Task: estimate the HSE06 on r²SCAN+rVV10 geometries result for scandium and molybdenum co-doped ZrO₂, monoclinic P21/c polymorph, 12.5% and 6.25% of cation sites respectively (0 GPa, Zr₂₆Sc₄Mo₂O₆₄ quasirandom supercell, single configuration) (remark: not checked against measurements).
Answer: relative energy with respect to the ferroelectric Pca2_1 phase -57.3 meV per formula unit

Q: What does harmonic transition-state theory on optB88-vdW//rev-vdW-DF2 give for SiH₃Cl* → SiH₂Cl* + H* on F-precovered, Si-terminated Mo₃Si(110) (17.7 F/nm²) (1.35 nm² of surface per periodic cell) (remark: the same calculation in rev-vdW-DF2 missed its lab check on clean surfaces' barriers; the surface itself rearranges; the layer rearranges into a higher form than its reference, and a lower one may exist)?
A: The log10 k_fwd (s⁻¹) at 200 °C is -19.9, the log10 k_fwd (s⁻¹) at 300 °C is -14.5, the log10 k_fwd (s⁻¹) at 400 °C is -10.8, the log10 of the reverse rate constant in s⁻¹ at 300 °C, per site at unit coverages is 2.1 and the log10(sr) at 300 °C, with sr the reactive sticking coefficient without blocking by the layer is -26.4.

Task: estimate the r²SCAN+rVV10 result for O₃ adsorbed on the bare a-Al₂O₃ surface (a = amorphous) (coverage 0.90 × 10¹⁴ cm⁻², molecular state) (remark: one small patch, and a learned potential made the glass).
Answer: shortest O-Al bond length between adsorbate and surface 1.87 angstrom and largest Δr(O–O) upon adsorption 0.121 angstrom

Q: What does r²SCAN give for an H atom (of a hydroxyl; nearest O at 0.984 and 1.81 Å; its O has Zn at 1.89 Å (which has 2 O), Zn at 1.97 Å (4 O)) at interstitial H (charge -1; as a hydroxyl; nearest metals Zn at 2.3 Å, Zn at 2.4 Å, Ga at 2.6 Å, Zn at 2.9 Å and Ga at 2.9 Å) in amorphous gallium zinc oxide with an atomic Ga:Zn ratio of 1:1 (remark: such values missed their lab check, which had only other elements; a learned potential made the glass; metals trap two of the electrons; includes a lasting rearrangement of the glass)?
A: The ²H NMR quadrupolar coupling parameter C_Q is 0.238 MHz and the asymmetry ηQ of the quadrupole coupling tensor is 0.03.